CuAl (C2/m), interstitial Al, cell with β = 125°
functional: r2SCAN
remark: not checked against measurements; its lowest form is Al on Cu's site plus Cu interstitial; the path runs obliquely to this direction
migration volume for diffusion along [100]: -2.8 Å³
Vineyard prefactor for migration along a: 330 THz
magnitude of the unstable-mode frequency at the saddle point along the a direction: 2.8 THz

ZrSi$_2$ (Cmcm, No. 63), $\mathrm{V_{Zr}}$ defect
functional: r2SCAN
remark: not checked against measurements; a lower path may exist
migration volume ΔV$_m$ along [001]: 12.0 Å³
Vineyard prefactor of the jump rate, c-axis hop: 110 THz
absolute value of the imaginary vibrational frequency at the transition state for the jump along the c axis: 3.9 THz

Ni$_2$Si (Pnma, No. 62), Ni–Si vacancy pair
functional: r2SCAN
remark: not checked against measurements; a lower path may exist
migration volume ΔV$_m$ along [001]: 0.5 Å³
Vineyard prefactor of the jump rate, c-axis hop: 25 THz
absolute value of the imaginary vibrational frequency at the transition state for the jump along the c axis: 4.5 THz

Al$_4$Ca (I4/mmm, No. 139), $\mathrm{Ca_{i}}$ defect
functional: r2SCAN
remark: not checked against measurements; a lower path may exist
migration volume ΔV$_m$ along [001]: 8.7 Å³
Vineyard prefactor of the jump rate, c-axis hop: 7.9 THz
absolute value of the imaginary vibrational frequency at the transition state for the jump along the c axis: 1.5 THz

Mo (Im$\bar{3}$m, No. 229), bound pair of Mo vacancies
functional: r2SCAN
remark: not checked against measurements
migration volume: 0.3 Å³
Vineyard attempt frequency: 21 THz
imaginary mode frequency at the transition state (absolute value): 2.5 THz

Pt2Si (I4/mmm), Pt-Si divacancy
functional: r2SCAN
remark: not checked against measurements; a lower path may exist
migration volume ΔV$_m$ along [001]: -4.5 Å³
Vineyard prefactor of the jump rate, c-axis hop: 290 THz
absolute value of the imaginary vibrational frequency at the transition state for the jump along the c axis: 3.4 THz

PdSi (Pnma, No. 62), Pd–Si vacancy pair
functional: r2SCAN
remark: not checked against measurements; a lower path may exist
pressure derivative of the migration enthalpy, ∂H$_m$/∂p, for hops along b: -5.0 Å³
effective attempt frequency ν* from the Vineyard formula, b direction: 410 THz
absolute value of the imaginary vibrational frequency of the transition state for the hop along b: 2.0 THz

ZrAl (Cmcm, No. 63), $\mathrm{Al_{i}}$ defect
functional: r2SCAN
remark: not checked against measurements
migration volume for diffusion along [100]: -1.7 Å³
Vineyard prefactor for migration along a: 23 THz
magnitude of the unstable-mode frequency at the saddle point along the a direction: 1.6 THz

Pt$_2$Al$_3$ (P$\bar{3}$m1, No. 164), $\mathrm{V_{Al}}$ defect
functional: r2SCAN
remark: not checked against measurements
migration volume ΔV$_m$ along [001]: 2.5 Å³
Vineyard prefactor of the jump rate, c-axis hop: 9.8 THz
absolute value of the imaginary vibrational frequency at the transition state for the jump along the c axis: 4.4 THz

Cu$_3$Al (Pmmn, No. 59), $\mathrm{V_{Al}}$ defect, a < b setting
functional: r2SCAN
remark: not checked against measurements; its lowest form is Cu vacancy plus Cu on Al's site
migration volume ΔV$_m$ along [001]: 17.6 Å³
Vineyard prefactor of the jump rate, c-axis hop: 11 THz
absolute value of the imaginary vibrational frequency at the transition state for the jump along the c axis: 4.2 THz

RhSi (Pnma, No. 62), Si_Rh–V_Rh defect complex
functional: r2SCAN
remark: not checked against measurements; a lower path may exist
migration volume ΔV$_m$ along [001]: 5.8 Å³
Vineyard prefactor of the jump rate, c-axis hop: 40 THz
absolute value of the imaginary vibrational frequency at the transition state for the jump along the c axis: 2.8 THz

CuAl$_2$ (I4/mcm, No. 140), $\mathrm{V_{Cu}}$ defect
functional: r2SCAN
remark: not checked against measurements
pressure derivative of the migration enthalpy, ∂H$_m$/∂p, for jumps within the basal plane: 5.7 Å³
harmonic TST attempt frequency (Vineyard) for basal-plane hops: 3.7 THz
unstable-mode frequency (magnitude) at the saddle point for a jump in the ab plane: 2.1 THz